Task: estimate the r2SCAN+rVV10 result for InGa4P5 (I-4) (remark: doubtful).
Answer: conduction-band effective mass 0.33 m_0

Task: estimate the DFT-r2SCAN result for HfZr4S3Se7 (P3m1).
Answer: conduction-band effective mass 0.58 m_0

Task: estimate the DFT-PBEsol result for AlGa3S2Te4 (P1).
Answer: conduction-band effective mass 0.31 m_0

Q: What does DFT-PBEsol give for Mg2GeSiP4 (I-4)?
A: The conduction-band effective mass is 0.40 m_0.

Task: estimate the DFT-r2SCAN result for In2GaAlO6 (P-6m2).
Answer: conduction-band effective mass 0.26 m_0

Task: estimate the DFT-r2SCAN result for BiNbO4 (C2/c).
Answer: conduction-band effective mass 1.17 m_0

Q: What does rVV10 give for Se4I4Br3Cl (P1)?
A: The conduction-band effective mass is 0.73 m_0.

Task: estimate the DFT-r2SCAN result for Al4GaN5 (R-3m).
Answer: conduction-band effective mass 0.44 m_0

Q: What does r2SCAN+D3(BJ) give for chalcopyrite ZnSiN2?
A: The conduction-band effective mass is 0.33 m_0.

Q: What does WC give for GaAlB2N4 (Cm)?
A: The conduction-band effective mass is 0.72 m_0.

Task: estimate the rVV10 result for NaCdI3 (C2/m).
Answer: conduction-band effective mass 0.26 m_0

Task: estimate the DFT-PBEsol result for GaVO4 (Cmcm).
Answer: conduction-band effective mass 2.89 m_0

Q: What does r2SCAN+D3(BJ) give for Zr4S5Se3 (Pm)?
A: The conduction-band effective mass is 0.71 m_0.

Q: What does HSEsol give for Mg2Mn2S3Te (Pm) (remark: doubtful)?
A: The conduction-band effective mass is 0.45 m_0.

Q: What does SG4 give for Ca2AsPS6 (R3)?
A: The conduction-band effective mass is 0.85 m_0.

Q: What does DFT (LDA) give for KTlPb2Cl6 (R3)?
A: The conduction-band effective mass is 0.92 m_0.